DFT results

formula & space group & case & theory & result \\
\hline
Ni1 Pt3 Rh1 W1(010) & Cmcm & 14.0 Å thick film & hybrid DFT (HSE06) & density of states N(E) averaged over approximately EF ± 0.2 eV 0.615 states/eV per atom \\
ScHfNi & Pnma & (001) surface, 7.6 Å film & mBEEF & calculated energy band gap 0.00 eV \\